formula	symmetry	method	bulk modulus K [GPa]
LaNi2SbN	Cmcm	DFT-PBEsol	133
tetragonal Fe3Co2Ni	P4mm, No. 99	MEAM (force field)	195
rhombohedral Rb3K2CuAs2	R-3m, No. 166	DFT-PBEsol	18
orthorhombic Ir2CoNiRh2Al8	Imm2, No. 44	MACE-MPA-0 (machine-learned potential)	167
tetragonal ZrIn2Ga	I4/mmm, No. 139	PET-OMAD-S (machine-learned potential)	90
tetragonal Ir3CuAl4	P4/mmm, No. 123	MACE-MPA-0 (machine-learned potential)	223
monoclinic Ba2Au6Tl3In3	Pm, No. 6	SevenNet-l3i5 (machine-learned potential)	38
triclinic Cs4Se2TeS3	P1, No. 1	MACE-MPA-0 (machine-learned potential)	12